compound; space group; method; hole mass (along [01−1]) [m_e]; hole mass (at 9° from [011]) [m_e]; hole mass (at 5° from the normal to the bc plane) [m_e]
triclinic Sr2ZnSe3O9; P-1; r²SCAN; 3.1; 15; 21